Compound  Space group  Functional  Permittivity at 633 nm (ε1)  Permittivity at 633 nm (ε2)
tetragonal ScMnPd2  P4/mmm, #123  DFT-r2SCAN  -0.44  14